{"compound": "missing oxygen atom in amorphous In-Ga-Zn oxide with In, Ga and Zn in the atomic ratio 2:3:1", "system": "sample #7, 174 atoms", "method": "r2SCAN", "remark": "a learned potential made the glass; not checked against measurements", "mean energy over all O sites relative to the most stable form found, charge +2, each only locally relaxed [eV]": 1.65, "spread (standard deviation) of the site energies over all O sites in charge state +2, each locally relaxed [eV]": 0.77}
{"compound": "gas-phase protolysis CoCp(CO)2 + HCOOH → Co(HCOO)(CO)2 + CpH", "method": "PBE0-D3(BJ)//ωB97X-D3(BJ)", "remark": "the same calculation in ωB97M-V missed its lab check on transition metals' reaction enthalpies", "ΔrH(298 K) [kJ mol⁻¹]": 64.4}
{"compound": "a bilayer of α-In2Se3 (fourfold side down) on α-In2Se3 (fourfold side up) sliding from AcBbA BcCaB to AcBbA CaAbC stacking", "system": "at -4% biaxial strain, sites lettered from the bottom, anions in capitals", "method": "HSE06-D3(BJ) on r2SCAN+rVV10 geometries", "remark": "not checked against measurements; a layer's own planes slip at some shifts, so it may keep its form only by symmetry", "change in the vacuum-to-vacuum electric potential difference, top minus bottom [mV]": 16.1, "2D switchable OOP polarization (half the absolute change in dipole moment per area) [pC/m]": 0.071}
{"compound": "cubic gallium monoarsenide", "system": "substitutional manganese impurity at the gallium site (Mn_Ga), net spin moment: 4 μB for charge 0, 5 μB for charge -1", "method": "HISS", "remark": "depends on the cell's size; such values missed their lab check", "vertical photoluminescence energy for electron capture at charge 0 [eV]": 1.55, "vertical optical ionization energy, electron to the conduction band, initial charge state -1 [eV]": 1.64, "classical (Franck-Condon) emission energy for radiative hole capture at charge -1 [eV]": 0.07, "vertical absorption energy for exciting a valence band electron to the defect at charge 0 [eV]": 0.17}
{"compound": "gas-phase dissociative ionization e⁻ + c-C4F8 → c-C4F7⁺ + F + 2 e⁻", "system": "parent molecule: octafluorocyclobutane", "method": "r2SCAN-D4//ωB97X-D3(BJ)", "0 K thermochemical threshold energy [eV]": 14.85}
{"compound": "single Cr adatom on monolayer MoS2", "method": "transition-state theory on PBEsol with r2SCAN+rVV10's prefactor", "remark": "the same calculation in r2SCAN+rVV10 missed its lab check on barriers", "jump rate per path along the easiest diffusion direction at 25 °C [s⁻¹]": 5.7e+06, "jump rate per path along the easiest diffusion direction at 100 °C [s⁻¹]": 8.6e+07, "jump rate per path along the easiest diffusion direction at 250 °C [s⁻¹]": 1.9e+09, "jump rate per path along the easiest diffusion direction at 400 °C [s⁻¹]": 1.1e+10}
{"compound": "gas-phase ion-pair formation e⁻ + AlMe2(NHtBu) → AlMe(NHtBu)⁺ + CH3⁻ + e⁻", "method": "ωB97M-V//ωB97X-D3(BJ)", "remark": "not checked against measurements", "0 K thermochemical threshold energy [eV]": 9.30}
{"compound": "aqueous-phase reaction between H2O2 and SiH(SiH3)2(SiH2OH) forming H2O and SiH(SiH3)2(OSiH2OH)", "system": "pure water as a continuum only, non-dissociated solutes at 1 mol/L", "method": "PBE0-D3(BJ)/SMD//B3LYP-D4", "remark": "checked against only a few measurements", "free-energy change ΔG from reactants to products at 25 °C [kJ mol⁻¹]": -484.3}
{"compound": "Mo(C2H5)F* fragmentation step giving MoF* + C2H5* on an Mo(110) slab", "method": "optB88-vdW//rev-vdW-DF2", "remark": "this method puts whole depositions too far uphill", "ΔE of reaction with adsorbates at infinite separation [eV]": 0.07}
{"compound": "bare (101)-oriented anatase TiO2 substrate", "system": "ordered monolayer of the thiol C12H10S (R-SH → RS* + H*, R = biphenyl-4-yl, H* on a surface anion), molecular coverage 5.17 nm⁻², 2 per periodic cell", "method": "r2SCAN+rVV10 on rev-vdW-DF2 geometries", "remark": "not checked against measurements", "ΔE_rxn per molecule (vs uncoated surface + gas, negative if favourable) [eV]": -1.02}
{"compound": "a free-standing (111) film of 5 cation layers cut from monoclinic (P21/c) ZrO2", "system": "with 5 H2O taken up on each face per 49 Å² cell", "method": "r2SCAN+rVV10", "remark": "not checked against measurements", "surface stress fxx (x along the 7.33 Å cell edge, tensile > 0) [N/m]": 0.20, "in-plane surface stress normal to the 7.33 Å lattice vector (positive = tensile) [N/m]": -0.91, "magnitude of the shear component of the surface stress along the 7.33 Å axis [N/m]": 0.72}
{"compound": "the gas-phase reaction Zr(NiPr2)(OMe)3 → Zr(NHiPr)(OMe)3 + propene", "method": "ωB97M-V//PBE0-D3(BJ)", "remark": "not checked against measurements", "ΔH_rxn at 298 K [kJ mol⁻¹]": 68.9, "ΔGr at 298 K and 1 bar [kJ mol⁻¹]": 14, "ΔGr at 500 K and 1 bar [kJ mol⁻¹]": -25, "ΔGr at 700 K and 1 bar [kJ mol⁻¹]": -64}
{"compound": "Si on C's site near the interface of SiO2 on the polar faces of 4H-SiC", "system": "1.1 Å into the 4H-SiC from interface 1, the Si face, (0001), of 4H-SiC against SiO2, at a site bonded to 4 Si", "method": "HSE06", "remark": "one site in one model; this method missed its lab check", "Hubbard U of the defect level, U_eff, with q = +1 as the middle charge state [eV]": 0.31}
{"compound": "gaseous n-C6H14", "system": "name: hexane", "method": "ωB97X-D3(BJ)", "zero-point energy [eV]": 5.180}
{"compound": "gas-phase silylation Pt(MeCp)(CH3)3 + Si2H6 → Pt(MeCp)(SiH3)(CH3)2 + SiH3CH3", "method": "PW6B95-D3(BJ)//ωB97X-D3(BJ)", "remark": "not checked against measurements", "ΔrH(298 K) [kJ mol⁻¹]": -118.4}
{"compound": "planar-constrained hexagonal h-GaN with 16.7% of the cations replaced by La", "system": "in-plane cell vectors of the wurtzite phase's (0001) plane scaled by +2% biaxial strain, one special quasi-random Ga40La8N48 cell", "method": "HSE06 on r2SCAN+rVV10 geometries", "remark": "not checked against measurements", "energy difference from the wurtzite film, E − E_film(wurtzite) [meV per formula unit]": 393.7}
{"compound": "fivefold site of GaF3(01-12)", "system": "ligand transfer F* + SiCl2(CH3)2 → Cl* + SiFCl(CH3)2, which hands Cl to a top Ga atom (originally bonded to 5 F), 2.01 nm² slab cell", "method": "r2SCAN+rVV10", "remark": "the ligand ends on another atom", "zero-point energy correction to the reaction energy, from separated reactants to separated products [eV]": 0.00}
{"compound": "CuCl2(001)", "system": "reaction Cu* + 2 Cl* + pyridine(g) → Cu vacancy + CuCl2(py)(g) (py = pyridine) at a top Cu atom (originally bonded to 4 Cl), 1.67 nm² cell", "method": "r2SCAN+rVV10", "remark": "not checked against measurements; a lower magnetic state may exist", "energy change of the overall reaction per etched atom [eV]": 2.06}
{"compound": "gas-phase dissociative electron attachment e⁻ + SiH3CH2SiH2Me → CH3SiH2CH2SiH2⁻ + H", "system": "parent molecule: 1,3-disilabutane", "method": "PBE0-D3(BJ)//ωB97X-D3(BJ)", "remark": "not checked against measurements", "0 K thermochemical threshold energy [eV]": 2.38}
{"compound": "copper", "space_group": "Fm-3m", "system": "substitutional niobium dopant (Nb_Cu)", "method": "r2SCAN", "remark": "the same calculation in PBEsol missed its lab check", "isotropic elastic dipole (positive for lattice expansion) [eV]": 8.3}
{"compound": "amorphous In-Ga-Zn oxide (In:Ga:Zn = 1:1:4)", "system": "O atom (bonded to 1 Ga and 3 Zn; 2.85 Å from the defect) at an O vacancy holding one H (charge -1; as H on metal; the missing O was bonded to 1 Ga and 2 Zn; nearest metals Zn at 1.6 Å, Zn at 1.7 Å, Zn at 2.1 Å, Zn at 2.2 Å and Zn at 3.3 Å)", "method": "LAK on r2SCAN geometries", "remark": "such values missed their lab check; a learned potential made the glass; it may ionize in a larger cell; metals trap two of the electrons, and in HSE06 such forms are almost never as stable as charge +1; includes a lasting rearrangement of the glass", "C_Q(¹⁷O) [MHz]": 2.28}
{"compound": "the gas-phase oxidative addition CuCl + NH3 → CuH(NH2)Cl", "method": "ωB97M-V//ωB97X-D3(BJ)", "remark": "this method missed its lab check on activation energies", "activation enthalpy ΔH‡ at 298 K for the triplet pathway from isolated reactants [kJ mol⁻¹]": 276.5}
{"compound": "elemental ruthenium", "space_group": "P63/mmc", "system": "freestanding 1.41-nm-thick (10-10)-oriented thin film, 12 atomic layers, both surfaces Ru-terminated and cleaved 0.78 Å above the next layer, T = 300 K, transport along [0001]", "method": "RPBE on rescaled r2SCAN geometries", "remark": "not checked against measurements; functionals differ widely on its moments", "width-normalized ballistic conductance [G₀/nm]": 19.5, "specific ballistic conductance Gb/A [×10¹⁵ S/m²]": 1.06, "specific ballistic conductance (G/A) divided by its bulk value": 0.643, "relative conductivity σ/σ_bulk (constant-τ approximation, same τ for both)": 0.367, "percentage of ballistic conductance carried by majority-spin electrons [%]": 55}
{"compound": "neutral Si–O bond hydrolysis in Si(OH)3–OSi(OH)3 (SiO2 cluster model) in water", "system": "+4 explicit H2O, pure H2O, associative", "method": "ωB97M-V/C-PCM//B3LYP-D4", "remark": "this method missed its lab check; in ωB97M-V/SMD it lies below a neighboring minimum, so is no barrier from that side", "relative Gibbs free energy of TS1 (Si-O bond forming and 2 H transfers, 25 °C, separated reactants set to zero) [kJ mol⁻¹]": 85.4, "free energy of the second transition state (Si–O bond breaking and hydrogen transfer) with respect to the isolated reactants at 25 °C [kJ mol⁻¹]": 76.1}
{"compound": "amorphous HfO2 with 6.7 OH per nm²", "system": "reaction Ru(tmm)(CO)3 → Ru(tmm)(CO)2* + CO (Ru(tmm)(CO)3 = tricarbonyl(trimethylenemethane)ruthenium) at a full inhibitor layer of bis(dimethylamino)dimethylsilane (bound by SiMe2(NMe2)2 + H* → SiC4H12N* + C2H7N; 1.7 per nm²), 1.19 nm² cell, gas at 10 Pa", "method": "transition-state theory on optB88-vdW//r2SCAN+rVV10", "remark": "not checked against measurements; one patch of a glass that a learned potential made; with estimated vibrations", "Arrhenius Ea of the reaction from the adsorbed state at 250 °C [eV]": 1.94, "log10 of the first-order rate constant for reaction of the adsorbed species, in s⁻¹, at 250 °C": -5.5, "log10 kr (reverse reaction, kr in s⁻¹) at 250 °C": 12.0, "Arrhenius activation energy of the gaseous product's desorption step, 250 °C [eV]": 0.17, "log10 k_des (k_des in s⁻¹) for the gaseous product at 250 °C": 12.3, "log10 of the fraction of impinging molecules that react at 250 °C": -17.6}
{"compound": "the gas-phase dissociative electron attachment e⁻ + La(OH)3 → La(OH)2 + OH⁻", "method": "PBE0-D3(BJ)//ωB97X-D3(BJ)", "remark": "not checked against measurements", "0 K thermochemical threshold energy [eV]": 3.41}
{"compound": "alpha-aluminum(III) oxide", "space_group": "R-3c", "system": "substitutional carbon impurity at the oxygen site (C_O), charge -2, C1 symmetry, local vibrational mode: the highest of 2", "method": "RPBE at r2SCAN's lattice", "remark": "its lab check passed, but had no case like this", "harmonic vibrational frequency [cm^-1]": 1009}
{"compound": "the gas-phase reaction [AlMeCl2]2 → 2 AlMeCl2", "method": "a collision-limit estimate on PBE0-D3(BJ)", "remark": "not checked against measurements", "log10 of an upper bound on the high-pressure rate constant in s⁻¹ at 200 °C": 4.0, "log10 of an upper bound on the high-pressure rate constant in s⁻¹ at 300 °C": 6.5, "log10 of an upper bound on the high-pressure rate constant in s⁻¹ at 400 °C": 8.3}
{"compound": "bare amorphous InGaZnO4", "system": "C atom (bonded to 2 F and C, and to O of the surface; one of 2 alike) of intact adsorbed hexafluorobutadiene, coverage 0.86 per nm²", "method": "PBEsol ΔSCF on r2SCAN+rVV10 geometries", "remark": "not checked against measurements; one small patch, and a learned potential made the glass; a bond of the surface opens", "C 1s core-level shift with respect to C bound to 2 F and another C in gaseous C4F6 [eV]": 0.05}
{"compound": "gaseous ScBr⁺", "system": "doublet, cation of: scandium monobromide", "method": "ωB97X-D3(BJ)", "Sc–Br distance [Å]": 2.367}
{"compound": "diamond cubic elemental silicon", "space_group": "Fd-3m", "system": "substitutional copper dopant (Cu_Si), charge +1, spin 1, about C3v symmetry, nucleus: Si with 3 Si at 2.34 to 2.38 Å and 1 Cu at 2.35 Å, 2.35 Å from the atom with the most spin, mean of 3 alike", "method": "PBEsol on HSE06 geometries", "remark": "the ground state is unsure; the isotropic part lacks core polarization", "isotropic hyperfine constant a(²⁹Si) [MHz]": -37.2, "anisotropic part b of the silicon-29 hyperfine interaction (where A∥ = a + 2b) [MHz]": -10.8}
{"compound": "Dy-substituted polar orthorhombic HfO2 with Dy on 18.8% of cation sites and 4.69% of the O sites vacant to compensate it", "system": "at zero stress, single quasirandom Hf26Dy6O61 supercell without domain walls, tensor axes: 1 long axis, 3 along P (P = 0 in fluorite)", "method": "r2SCAN", "remark": "not checked against measurements; the polar phase is strongly distorted", "elastic modulus C44 [GPa]": 75, "elastic modulus C55 [GPa]": 61, "elastic modulus C66 [GPa]": 81}